- chlorine substituting for oxygen in amorphous gallium zinc oxide with Ga:Zn = 5:1, Ga–O bond distances of 1.79, 1.88 and 1.91 Å at this oxygen site before the defect is introduced: DD-PBE0 (remark: a learned potential made the glass; not checked against measurements; one site in one model) reaction energy of filling the O vacancy (negative if favourable) (from ½Cl2, charge 0 when empty and +1 when filled, Fermi level at the conduction band minimum) 0.75 eV
- IrAl(110) slab with one Nb atom substituted at the Ir site 2.3 Å below its Al/Ir-terminated surface: BEEF-vdW on rescaled rev-vdW-DF2 geometries (remark: the same calculation in rev-vdW-DF2 missed its lab check on pure metals) substitution energy (Nb taken from solid Nb, Ir returned to solid Ir) 1.67 eV, segregation energy (from the like site 4.4 Å deep, negative if this site is favored) -0.97 eV